When a defect pair of a H interstitial defect and substitutional W on the Hf site (H_i–W_Hf) in HfZrO4 (Pc, monoclinic) (polar orthorhombic polymorph, Hf/Zr ordered in alternate (001) layers, net charge -1, local symmetry C1) is calculated with HSE06 at r²SCAN's lattice, the H–W bond length at the defect is 1.706 Å.